First-principles data

DFT-r2SCAN run on Ag5Pb2O6 [P-31m, trigonal], neutral silver vacancy (6-fold site), 26-atom cell, μ_i = μ_i(pure element) finished: formation energy = 0.54 eV
DFT-r2SCAN run on CaRuO4 [I41, tetragonal], neutral interstitial copper atom, 24-atom cell, μ_i = μ_i(pure element) finished: formation energy = 0.68 eV
DFT (LDA) run on Sc3C2 [P-3m1], neutral C vacancy, 35-atom cell, C-rich (remark: doubtful: it includes the strain energy of another functional's geometry) finished: formation energy = 1.02 eV
optB88-vdW run on Ga3Al3P4As2 [P3m1, trigonal], neutral gallium vacancy (site 1 of 3), 48-atom cell, μ_i = μ_i(pure element) (remark: doubtful: it includes the strain energy of another functional's geometry) finished: formation energy = 3.95 eV
DFT-r2SCAN run on LaPtAs [P63/mmc], neutral La vacancy, 24-atom cell, from the pure elements finished: formation energy = 5.01 eV
DFT-PBEsol run on In3NP2 [Cm, monoclinic], neutral nitrogen vacancy (site 1 of 2), 36-atom cell, μ_i = μ_i(pure element) finished: formation energy = 0.90 eV
PET-MAD-S 1.6 (machine-learned potential) run on Ba2SnBiO6 [Fm-3m, cubic], neutral tin on the bismuth site, 40-atom cell, μ_i = μ_i(pure element) finished: formation energy = -2.51 eV
TM run on RhCu7 [Fm-3m, cubic], neutral interstitial nitrogen atom, Rh-rich environment, 32 atoms per supercell (remark: doubtful: it includes the strain energy of another functional's geometry) finished: formation energy = 1.66 eV
r2SCAN+rVV10 run on MoSTe [P-6m2, hexagonal], neutral sulfur on the tellurium site, 54-atom cell, μ_i = μ_i(pure element) finished: formation energy = -1.47 eV
rVV10 run on CaInClBr2 [Cmcm], neutral Cl vacancy, 30-atom cell, from the pure elements finished: formation energy = 4.21 eV
PET-OMat-S (machine-learned potential) run on Pt6Zn8Al [R-3], neutral H interstitial, 30-atom cell, from the pure elements finished: formation energy = 0.21 eV
DFT-r2SCAN run on Cd7Se5Te2 [I-4m2, tetragonal], neutral tellurium vacancy, 28-atom cell, μ_i = μ_i(pure element) finished: formation energy = 2.68 eV
r2SCAN+D4 run on In4Ga3PAs6 [P1, triclinic], neutral indium on the gallium site (site 1 of 3), 28-atom cell, μ_i = μ_i(pure element) (remark: doubtful: it includes the strain energy of another functional's geometry) finished: formation energy = 0.11 eV
DFT-r2SCAN run on Ag6Cu5Al [Amm2, orthorhombic], neutral silver vacancy (next to 8 Ag, 2 Al and 2 Cu), 36-atom cell, μ_i = μ_i(pure element) finished: formation energy = 0.48 eV
SOGGA run on Cu2ZnGeS2Te2 [Fmm2, orthorhombic], neutral zinc on the germanium site, 32-atom cell, μ_i = μ_i(pure element) (remark: doubtful: it includes the strain energy of another functional's geometry) finished: formation energy = -0.55 eV
TM run on Pt3Cu2Al3 [P4mm, tetragonal], neutral aluminum vacancy (next to 4 Al, 4 Cu and 4 Pt), 32-atom cell, μ_i = μ_i(pure element) (remark: doubtful: it includes the strain energy of another functional's geometry) finished: formation energy = 1.99 eV
DFT-r2SCAN run on Mo12Ir2PtAl [Pmm2], neutral Ir-on-Mo antisite (next to 4 Ir and 10 Mo), 32-atom cell, from the pure elements finished: formation energy = -0.37 eV
MACE-MPA-0 (machine-learned potential) run on MgIn2Bi [P4/mmm, tetragonal], neutral bismuth vacancy, 32-atom cell, μ_i = μ_i(pure element) (remark: doubtful: it relaxed to a cell whose proportions differ from the given one's by over 8%) finished: formation energy = 0.65 eV
DFT-r2SCAN run on CsKZn2As2 [P-3m1], neutral As interstitial, 24-atom cell, from the pure elements finished: formation energy = 1.58 eV
PET-OMat-S+D3(BJ) (machine-learned potential) run on YScN2 [C2], neutral N vacancy (site 1 of 3), 36-atom cell, from the pure elements finished: formation energy = 3.68 eV
DFT-HSE06 run on Sr3Pd4Sb4 [Pmmm, orthorhombic], neutral strontium interstitial, 33-atom cell, μ_i = μ_i(pure element) (remark: doubtful: it includes the strain energy of another functional's geometry) finished: formation energy = 1.19 eV
DFT-PBEsol run on copper indium telluride (CuInTe2) [R3m, rhombohedral], neutral tellurium vacancy (next to 3 Cu and 1 In), 28-atom cell, μ_i = μ_i(pure element) finished: formation energy = 1.38 eV
r2SCAN+SOC run on Sr2Pt4Zn3In [P-4m2, tetragonal], neutral indium on the strontium site, 30-atom cell, μ_i = μ_i(pure element) (remark: doubtful: it includes the strain energy of another functional's geometry) finished: formation energy = 2.32 eV
DFT-PBEsol run on TiFePt14 [P4/mmm, tetragonal], neutral platinum vacancy (site 5 of 5), 32-atom cell, μ_i = μ_i(pure element) finished: formation energy = 1.50 eV
r2SCAN+rVV10 run on Ti2C [P-3m1], neutral C interstitial, 27-atom cell, Ti-rich finished: formation energy = 0.24 eV
PBEsol+D3(BJ) run on MgSb4Te7 [P-3m1, trigonal], neutral antimony vacancy (site 1 of 2), 48-atom cell, μ_i = μ_i(pure element) (remark: doubtful: it includes the strain energy of another functional's geometry) finished: formation energy = 2.36 eV
SevenNet-0 (machine-learned potential) run on Ni2Cu3Al3 [P-62m, hexagonal], neutral copper vacancy, 24-atom cell, μ_i = μ_i(pure element) finished: formation energy = 0.83 eV
r2SCAN+rVV10 run on La6Ir2PtNi [R3, rhombohedral], neutral iridium vacancy (next to 6 La and 1 Ni), 30-atom cell, μ_i = μ_i(pure element) finished: formation energy = 1.80 eV
MACE-MPA-0 (machine-learned potential) run on Al2Te2ClBr [Cm], neutral Br interstitial, 36-atom cell, from the pure elements (remark: doubtful: it includes the strain energy of another functional's geometry) finished: formation energy = 0.51 eV
DFT (LDA) run on Ge11Si [C2, monoclinic], neutral germanium vacancy (site 4 of 6), Si-rich environment, 48 atoms per supercell (remark: doubtful: it includes the strain energy of another functional's geometry) finished: formation energy = 2.23 eV
MS0 run on Ge7Si5 [Pm, monoclinic], neutral germanium vacancy (site 1 of 7), Ge-rich environment, 24 atoms per supercell (remark: doubtful: it includes the strain energy of another functional's geometry) finished: formation energy = 3.43 eV
DFT-r2SCAN run on LaIr2Al3 [Cmcm], neutral La-on-Ir antisite, 24-atom cell, from the pure elements finished: formation energy = 4.33 eV